{"formula": "Mo6Co7", "sg": "R-3m", "xc": "DFT-r2SCAN", "root-mean-square displacement of molybdenum along the c axis at 298 K [Å]": 0.069, "root mean square atomic displacement (Mo, ⊥ c, 298 K) [Å]": 0.069, "root-mean-square displacement of cobalt along the c axis at 298 K [Å]": 0.070, "root mean square atomic displacement (Co, ⊥ c, 298 K) [Å]": 0.064}
{"formula": "Sr5Mn5O13", "sg": "P4/m", "xc": "r2SCAN+U", "root-mean-square displacement of strontium along the c axis at 298 K [Å]": 0.072, "root mean square atomic displacement (Sr, ⊥ c, 298 K) [Å]": 0.078, "root-mean-square displacement of manganese along the c axis at 298 K [Å]": 0.054, "root mean square atomic displacement (Mn, ⊥ c, 298 K) [Å]": 0.058, "root-mean-square displacement of oxygen along the c axis at 298 K [Å]": 0.077, "root mean square atomic displacement (O, ⊥ c, 298 K) [Å]": 0.087}
{"formula": "ordered GeTe0.5Se0.5", "sg": "R3m", "xc": "r2SCAN+rVV10", "root-mean-square displacement of germanium along the c axis at 298 K [Å]": 0.130, "root mean square atomic displacement (Ge, ⊥ c, 298 K) [Å]": 0.122, "root-mean-square displacement of tellurium along the c axis at 298 K [Å]": 0.145, "root mean square atomic displacement (Te, ⊥ c, 298 K) [Å]": 0.104, "root-mean-square displacement of selenium along the c axis at 298 K [Å]": 0.133, "root mean square atomic displacement (Se, ⊥ c, 298 K) [Å]": 0.121}
{"formula": "Al3Sn(BO3)4", "sg": "R32", "xc": "DFT-r2SCAN", "root-mean-square displacement of aluminum along the c axis at 298 K [Å]": 0.059, "root mean square atomic displacement (Al, ⊥ c, 298 K) [Å]": 0.058, "root-mean-square displacement of tin along the c axis at 298 K [Å]": 0.077, "root mean square atomic displacement (Sn, ⊥ c, 298 K) [Å]": 0.072, "root-mean-square displacement of boron along the c axis at 298 K [Å]": 0.071, "root mean square atomic displacement (B, ⊥ c, 298 K) [Å]": 0.059}
{"formula": "Hf3GeN2", "sg": "P63/mmc", "xc": "DFT-r2SCAN", "root-mean-square displacement of hafnium along the c axis at 298 K [Å]": 0.060, "root mean square atomic displacement (Hf, ⊥ c, 298 K) [Å]": 0.057, "root-mean-square displacement of germanium along the c axis at 298 K [Å]": 0.057, "root mean square atomic displacement (Ge, ⊥ c, 298 K) [Å]": 0.111, "root-mean-square displacement of nitrogen along the c axis at 298 K [Å]": 0.067, "root mean square atomic displacement (N, ⊥ c, 298 K) [Å]": 0.063}
{"formula": "Mg2MnSc2S6", "sg": "C2/m", "xc": "DFT-r2SCAN", "r.m.s. amplitude of vibration of magnesium parallel to the a axis at 298 K [Å]": 0.102, "r.m.s. amplitude of vibration of magnesium parallel to the b axis at 298 K [Å]": 0.106, "root-mean-square displacement of magnesium along the c axis at 298 K [Å]": 0.094, "r.m.s. amplitude of vibration of manganese parallel to the a axis at 298 K [Å]": 0.106, "r.m.s. amplitude of vibration of manganese parallel to the b axis at 298 K [Å]": 0.116, "root-mean-square displacement of manganese along the c axis at 298 K [Å]": 0.110}
{"formula": "Y2BeO4", "sg": "Pnma", "xc": "DFT-r2SCAN", "r.m.s. amplitude of vibration of oxygen parallel to the a axis at 298 K [Å]": 0.075, "r.m.s. amplitude of vibration of oxygen parallel to the b axis at 298 K [Å]": 0.081, "root-mean-square displacement of oxygen along the c axis at 298 K [Å]": 0.095}
{"formula": "LiCa3OsO6", "sg": "R-3c", "xc": "DFT-r2SCAN", "root-mean-square displacement of lithium along the c axis at 298 K [Å]": 0.106, "root mean square atomic displacement (Li, ⊥ c, 298 K) [Å]": 0.162, "root-mean-square displacement of calcium along the c axis at 298 K [Å]": 0.076, "root mean square atomic displacement (Ca, ⊥ c, 298 K) [Å]": 0.079, "root-mean-square displacement of osmium along the c axis at 298 K [Å]": 0.055, "root mean square atomic displacement (Os, ⊥ c, 298 K) [Å]": 0.058}
{"formula": "CsSO3F", "sg": "P21/c", "xc": "DFT-r2SCAN", "r.m.s. amplitude of vibration of oxygen parallel to the a axis at 298 K [Å]": 0.205, "r.m.s. amplitude of vibration of oxygen parallel to the b axis at 298 K [Å]": 0.210, "root-mean-square displacement of oxygen along the c axis at 298 K [Å]": 0.212, "r.m.s. amplitude of vibration of fluorine parallel to the a axis at 298 K [Å]": 0.247, "r.m.s. amplitude of vibration of fluorine parallel to the b axis at 298 K [Å]": 0.223, "root-mean-square displacement of fluorine along the c axis at 298 K [Å]": 0.280}
{"formula": "NiGaAlO4", "sg": "Imma", "xc": "r2SCAN+U", "r.m.s. amplitude of vibration of nickel parallel to the a axis at 298 K [Å]": 0.057, "r.m.s. amplitude of vibration of nickel parallel to the b axis at 298 K [Å]": 0.058, "root-mean-square displacement of nickel along the c axis at 298 K [Å]": 0.058, "r.m.s. amplitude of vibration of gallium parallel to the a axis at 298 K [Å]": 0.057, "r.m.s. amplitude of vibration of gallium parallel to the b axis at 298 K [Å]": 0.056, "root-mean-square displacement of gallium along the c axis at 298 K [Å]": 0.055}
{"formula": "TaS3", "sg": "P21/m", "xc": "r2SCAN+rVV10", "r.m.s. amplitude of vibration of tantalum parallel to the a axis at 298 K [Å]": 0.076, "r.m.s. amplitude of vibration of tantalum parallel to the b axis at 298 K [Å]": 0.063, "root-mean-square displacement of tantalum along the c axis at 298 K [Å]": 0.072, "r.m.s. amplitude of vibration of sulfur parallel to the a axis at 298 K [Å]": 0.086, "r.m.s. amplitude of vibration of sulfur parallel to the b axis at 298 K [Å]": 0.075, "root-mean-square displacement of sulfur along the c axis at 298 K [Å]": 0.089}
{"formula": "Rb6MgS4", "sg": "P63mc", "xc": "r2SCAN+rVV10", "root-mean-square displacement of rubidium along the c axis at 298 K [Å]": 0.164, "root mean square atomic displacement (Rb, ⊥ c, 298 K) [Å]": 0.152, "root-mean-square displacement of magnesium along the c axis at 298 K [Å]": 0.126, "root mean square atomic displacement (Mg, ⊥ c, 298 K) [Å]": 0.116, "root-mean-square displacement of sulfur along the c axis at 298 K [Å]": 0.139, "root mean square atomic displacement (S, ⊥ c, 298 K) [Å]": 0.131}
{"formula": "LiNiO2", "sg": "C2/m", "xc": "r2SCAN+U", "r.m.s. amplitude of vibration of oxygen parallel to the a axis at 298 K [Å]": 0.074, "r.m.s. amplitude of vibration of oxygen parallel to the b axis at 298 K [Å]": 0.066, "root-mean-square displacement of oxygen along the c axis at 298 K [Å]": 0.075}
{"formula": "SrCuInSe3", "sg": "P21/m", "xc": "r2SCAN+rVV10", "r.m.s. amplitude of vibration of indium parallel to the a axis at 298 K [Å]": 0.111, "r.m.s. amplitude of vibration of indium parallel to the b axis at 298 K [Å]": 0.101, "root-mean-square displacement of indium along the c axis at 298 K [Å]": 0.106, "r.m.s. amplitude of vibration of selenium parallel to the a axis at 298 K [Å]": 0.105, "r.m.s. amplitude of vibration of selenium parallel to the b axis at 298 K [Å]": 0.099, "root-mean-square displacement of selenium along the c axis at 298 K [Å]": 0.097}
{"formula": "Ga4BiAs3", "sg": "Amm2", "xc": "r2SCAN+rVV10", "r.m.s. amplitude of vibration of arsenic parallel to the a axis at 298 K [Å]": 0.091, "r.m.s. amplitude of vibration of arsenic parallel to the b axis at 298 K [Å]": 0.093, "root-mean-square displacement of arsenic along the c axis at 298 K [Å]": 0.092}
{"formula": "BiGa2Al(BO3)4", "sg": "C2", "xc": "DFT-r2SCAN", "r.m.s. amplitude of vibration of aluminum parallel to the a axis at 298 K [Å]": 0.062, "r.m.s. amplitude of vibration of aluminum parallel to the b axis at 298 K [Å]": 0.060, "root-mean-square displacement of aluminum along the c axis at 298 K [Å]": 0.064, "r.m.s. amplitude of vibration of boron parallel to the a axis at 298 K [Å]": 0.068, "r.m.s. amplitude of vibration of boron parallel to the b axis at 298 K [Å]": 0.062, "root-mean-square displacement of boron along the c axis at 298 K [Å]": 0.064}